Simulation summary

monoclinic LaGa3Te6 (C2/c, no. 15) by r²SCAN+rVV10 -> incompressibility 29 GPa
tetragonal Ag4SiO4 (P42/n, no. 86) by HSE06 hybrid DFT -> computed E_gap 1.86 eV
Ba3O(TeO3)2 (C2/c) by r2SCAN meta-GGA -> incompressibility 34 GPa
tetragonal Si32C31 (P-42m, no. 111) by HSE06 hybrid DFT -> density ρ 3.22 g/cm3, decomposition energy (negative if stable) 68 meV atom⁻¹